Computed values

Calculations on orthorhombic europium(II) hydride (No. 62) with BEEF-vdW yield a magnetic moment of 2.33 Bohr magnetons per atom.
With DFT-r2SCAN, we obtain for a (111) slab of L12 Pt3Sn (No. 221) (9.3 Å film) a work function φ of 5.20 eV.
Calculations on a (11-20) slab of trigonal ordered Sr0.5Ca0.5Si2 (No. 164) (3.9 Å film) with BEEF-vdW (remark: doubtful: the gap is so narrow that the bands may be crossed or inverted) yield a calculated minimum direct energy gap of 0.262 eV.
Calculations on hexagonal Cu2Pd3Sr (No. 191) with DFT-r2SCAN yield an a of 5.458 angstrom, a c-axis lattice parameter of 4.068 angstrom, a mass per unit volume of 8.446 g cm⁻³, a mean nearest-neighbour (NN) spacing of 2.670 angstrom and an average distance from Cu to its 6 nearest neighbors of 2.573 angstrom.